aminated m-HfO2(001) surface with bridging NH2 and bridging OH coverages of 3.8 and 3.8 nm⁻², respectively, N atom (bonded to 3 H, and to Hf of the surface; donating an H bond to O) of intact adsorbed NH3, coverage 0.95 × 10¹⁴ cm⁻²
functional: PBEsol ΔSCF on r2SCAN+rVV10 geometries
remark: its lab check passed, but had no case like this; the surface is metastable, as it has a lower form
binding energy Eb of the nitrogen 1s level with respect to the vacuum level of the surface without adsorbates (calibrated to one measured line): 404.93 eV

m-HfO2(001) with TiN(111) top and bottom electrodes, added N atom (bonded to 3 Ti at 2.11 to 2.34 Å and 2 Hf at 2.14 to 2.17 Å; 1.4 Å outside the electrode's outer plane) at interstitial N (1.4 Å outside the electrode's outer plane) in a stack
functional: r2SCAN ΔSCF
remark: atoms' shifts narrowly missed their lab check; one small model of the interface
N 1s XPS peak position in binding energy (EF = 0, calibrated to one measured peak): 397.33 eV
shift in the nitrogen 1s binding energy from its average in the interior of the electrode in the structure without the defect: 0.25 eV

θ-TaN(0001), with a full layer of NH in the places of the next N, surface N atom (bonded to 3 Ta, and to Hf of the adsorbate; level with the adsorbate-free surface's top heavy atom) beside the adsorbed product of the step N-H* + Hf(NMe2)4 → N-Hf(NMe2)3* + HNMe2, coverage 1.12 per nm²
functional: PBEsol ΔSCF on r2SCAN+rVV10 geometries
remark: its lab check passed, but had no case like this; an idealized termination; the program warned about the relaxation's electronic state; the slab is probably too thin, so it may be 0.4 eV off; the product may have lower forms
N 1s core-level binding energy (CLBE, Fermi-level reference, aligned to one measured peak): 395.89 eV
N 1s binding energy shift relative to the substrate peak: -2.33 eV

amorphous InGaZnO4 with a surface OH density of 6.9 nm⁻², N atom (in C2H7GaNO; bonded to 2 C and Ga, and to Ga of the surface) of the adsorbed product of the step O-Ga(NMe2)2* + H2O → O-Ga(NMe2)(OH)* + HNMe2 (earlier: Ga(NMe2)3 monomer binds at O-H and loses NMe2 as HNMe2), coverage 0.86 × 10¹⁴ cm⁻²
functional: HSE06 ΔSCF on r2SCAN+rVV10 geometries
remark: its lab check passed, but had no case like this; one small patch, and a learned potential made the glass; the surface is metastable, as it has a lower form; the product may have lower forms
binding energy Eb of the nitrogen 1s level with respect to the vacuum level of the surface without adsorbates (calibrated to one measured line): 404.17 eV

a-Al2O3/a-InGaZn4O7 stack, added N atom (bonded to 4 Zn at 1.88 to 1.93 Å; 2.1 Å into the amorphous InGaZn4O7 from the interface) at an O vacancy with added N (charge -1; 2.1 Å into the amorphous InGaZn4O7 from the interface) in a stack
functional: r2SCAN ΔSCF on HSE06 geometries
remark: atoms' shifts narrowly missed their lab check; one small model of the interface
N 1s peak position (binding energy, amorphous InGaZn4O7 VBM at zero, calibrated to one experimental peak): 393.79 eV

α-Al2O3 (0001) (hydroxylated, bridging OH: 15.3 nm⁻²), N atom (bonded to 2 C and Al; accepting an H bond from O; one of 3 alike) of intact adsorbed Al(NMe2)3, coverage 0.73 × 10¹⁴ cm⁻²
functional: HSE06 ΔSCF on r2SCAN+rVV10 geometries
remark: its lab check passed, but had no case like this
binding energy Eb of the nitrogen 1s level with respect to the vacuum level of the surface without adsorbates (calibrated to one measured line): 401.71 eV

β-Si3N4 (0001) facet functionalized with NH2 at 6.0/nm² and NH at 6.0/nm², N atom (in a molecule with no bond to the surface; bonded to 2 C and Mo; accepting an H bond from N; one of 2 alike) of intact adsorbed Mo(NtBu)2(NMe2)2, coverage 0.67 × 10¹⁴ cm⁻²
functional: HSE06 ΔSCF on r2SCAN+rVV10 geometries
remark: its lab check passed, but had no case like this
binding energy Eb of the nitrogen 1s level with respect to the vacuum level of the surface without adsorbates (calibrated to one measured line): 402.56 eV
N 1s binding energy shift relative to the substrate peak: 2.12 eV

bare Pt(111) surface, N atom (in C6H18N3Ti; bonded to 2 C and Ti) of the adsorbed product of the step Ti(NMe2)4 → Ti(NMe2)3* + NMe2*, coverage 0.94 × 10¹⁴ cm⁻²
functional: PBEsol ΔSCF on r2SCAN+rVV10 geometries
remark: its lab check passed, but had no case like this; the program warned about the relaxation's electronic state; the product may have lower forms
N 1s core-level binding energy (CLBE, Fermi-level reference, aligned to one measured peak): 397.89 eV

o-phase Hf0.5Zr0.5O2 MIM stack (TiN(111) electrodes, O excess of 5.6 atoms nm⁻²), added N atom (bonded to 3 Ti at 2.08 to 2.12 Å and 1 Zr at 2.10 Å; 1.3 Å outside the electrode's outer plane that the polarization points away from) at N on O's site (1.3 Å outside the electrode's outer plane that the polarization points away from) in a stack
functional: r2SCAN ΔSCF
remark: atoms' shifts narrowly missed their lab check; one small model of the interface; the oxide has a head-to-head domain wall
N 1s XPS peak position in binding energy (EF = 0, calibrated to one measured peak): 396.68 eV
shift in the nitrogen 1s binding energy from its average in the interior of the electrode in the structure without the defect: -0.30 eV

bare, unpassivated (100) TiN, surface N atom (bonded to 5 Ti, and to Ni of the adsorbate; 0.1 Å below the adsorbate-free surface's top heavy atom) beside reacted NiCp2 (split into C5H5Ni (on N) and C5H5 (on Ti)), coverage 0.86 × 10¹⁴ cm⁻²
functional: RPBE ΔSCF on r2SCAN+rVV10 geometries
remark: its lab check passed, but had no case like this; other products may be lower
N 1s core-level binding energy (CLBE, Fermi-level reference, aligned to one measured peak): 397.46 eV
N 1s binding energy shift relative to the substrate peak: 0.24 eV

low-cristobalite SiO2 (101) facet terminated by single silanols at 4.9/nm², N atom (in a molecule with no bond to the surface; bonded to C and W; one of 2 alike) of intact adsorbed W(NtBu)2(NMe2)2, coverage 0.61 × 10¹⁴ cm⁻²
functional: r2SCAN ΔSCF on r2SCAN+rVV10 geometries
remark: its lab check passed, but had no case like this
binding energy Eb of the nitrogen 1s level with respect to the vacuum level of the surface without adsorbates (calibrated to one measured line): 402.68 eV

hydroxylated m-ZrO2(-111) at a bridging OH coverage of 4.5 nm⁻², N atom (in C4H13HfN2O; bonded to 2 C and Hf, and to Zr of the surface) of the adsorbed product of the step O-Hf(NMe2)3* + H2O → O-Hf(NMe2)2(OH)* + HNMe2 (earlier: Hf(NMe2)4 binds at O-H and loses NMe2 as HNMe2), coverage 0.75 × 10¹⁴ cm⁻²
functional: HSE06 ΔSCF on r2SCAN+rVV10 geometries
remark: its lab check passed, but had no case like this; the product may have lower forms
binding energy Eb of the nitrogen 1s level with respect to the vacuum level of the surface without adsorbates (calibrated to one measured line): 402.75 eV

bare, unpassivated (10-10) GaN, surface N atom (bonded to 3 Ga, and to C of the adsorbate; 0.1 Å below the adsorbate-free surface's top heavy atom) beside intact adsorbed Mo(CO)6, coverage 1.01 × 10¹⁴ cm⁻²
functional: HSE06 ΔSCF on r2SCAN+rVV10 geometries
remark: its lab check passed, but had no case like this
binding energy Eb of the nitrogen 1s level with respect to the vacuum level of the surface without adsorbates (calibrated to one measured line): 402.90 eV
N 1s binding energy shift relative to the substrate peak: 1.11 eV

bare, unpassivated (111) Cu2O, N atom (bonded to 2 C and Si, and to Cu of the surface) of intact adsorbed SiMe3(NMe2), coverage 0.81 × 10¹⁴ cm⁻²
functional: r2SCAN ΔSCF on r2SCAN+rVV10 geometries
remark: its lab check passed, but had no case like this; another termination may be more stable; the surface is metastable, as it has a lower form
binding energy Eb of the nitrogen 1s level with respect to the vacuum level of the surface without adsorbates (calibrated to one measured line): 404.88 eV